DFT results

Calculations on the reaction 2 Ni(dmap)2(g) + SiH3N(CH3)2(g) → Ni2Si(s) + 4 CH3N(CH3)CH2C(CH3)O(g) + CH3NCH2(g) + 4 H2(g) (dmap: 1-dimethylamino-2-propoxide) with r2SCAN+rVV10//rev-vdW-DF2 (remark: this method missed its lab check, putting depositions too far uphill) yield a reaction energy (electronic) of 2.64 eV, a ΔG_rxn (200 °C, each gas at 1 bar) of -3.23 eV, a ΔG_rxn (300 °C, each gas at 1 bar) of -4.26 eV and a ΔG_rxn (400 °C, each gas at 1 bar) of -5.30 eV. With rev-vdW-DF2, we obtain for the reaction Co(iPr-dad)2(g) + 2/3 Si3H8(g) → CoSi2(s) + 8/3 CH3CCH(g) + 2 CH3CN(g) + C2H4(g) + 2 HCN(g) + 22/3 H2(g) (iPr-dad: 1,4-diisopropyl-1,4-diazabutadiene) (remark: this method missed its lab check, putting depositions too far uphill) a reaction energy (electronic) of 10.55 eV, a ΔG_rxn (200 °C, each gas at 1 bar) of -0.49 eV, a ΔG_rxn (300 °C, each gas at 1 bar) of -2.42 eV and a ΔG_rxn (400 °C, each gas at 1 bar) of -4.36 eV.